{"formula": "orthorhombic PdV", "sg": "Pnma", "xc": "HISS", "N(E) within ~0.4 eV of EF [states/eV per atom]": 0.711}